Simulation summary

At the PBE level, TaNb2V3N6 [Amm2] (remark: doubtful: it includes the strain energy of another functional's geometry) shows a formation energy referenced to the P-62m phases of TaNb5N6 and TaV5N6 of 11.12 meV atom⁻¹. At the PBE level, the MgZn2O3 (001) surface [Immm] (4.5 Å thin film) shows a work function φ of 5.2 eV. According to LDA, an ultrathin sheet of P2S3 [P-1] (2-layer slab) has an ionization energy of 5.7 eV. According to r²SCAN, the point defect Ni_Rh in RhAl3 [P4/mmm] (sublattice concentration 1/8) (remark: doubtful: it includes the strain energy of another functional's geometry) has a substitutional energy of 0.8 eV. According to PBE, Sn2Si6GeC7 [Imm2] has a formation energy per atom of 0.4 eV atom⁻¹. At the r²SCAN level, the point defect Y_Al^× in C15 YAl2 (Al-rich case, periodic cell with 24 atoms) shows an energy of formation of 3.9 eV. At the PBE level, the point defect Lu_i^× in LuIn2GaO6 [R3] (supercell size: 40 atoms) shows a maximum change in position of a host atom of 0.718 Å. According to LDA, a sheet of Ni2SbTe2 [P63/mmc] (2 layers) has a work function φ of 4.8 eV. At the BLYP level, Ti2GeSi3 [C2] shows a DOS near EF (about ±0.2 eV) of 0.362 states/eV per atom. According to LDA, the YScInN3 (110) surface [I4mm] (4.7 Å thin film) (remark: doubtful: it includes the strain energy of another functional's geometry) has a surface energy γ of 1.2 J m-2. At the PBEsol level, the hcp Al (0001) surface (11.7 Å thin film) shows a work function φ of 4.2 eV. Measurements on Al (Fm-3m) find a work function of 4.08 eV (approximate, electrode metal). According to r2SCAN0, vanadium incorporated on the tin sublattice (site 1 of 3) in Sn3Ge2SiN8 [Pm] (x_V = 16.7%) has a calculated energy gap between occupied and unoccupied states of 3.078 eV, a total magnetization of the cell of 1 μ_B and a maximum site-projected spin moment of 0.993 μ_B. At the r²SCAN level, the (11-20) surface of CSi3 [P3m1] (8.5 Å film) shows a DOS near EF (about ±0.2 eV) of 0.124 states/eV per atom. According to PBEsol, the NaLiAl2Se4 (110) surface [C2221] (13.2 Å thin film) has an electron affinity of 3.1 eV. According to PBE, the LiCuHBr (11-20) surface [R3m] (7.5 Å thin film) has an electron affinity of 2.6 eV. At the PBEsol level, the Ga2AlAs3 (010) surface [Imm2] (12.1 Å thin film) shows an electron affinity of 4.3 eV.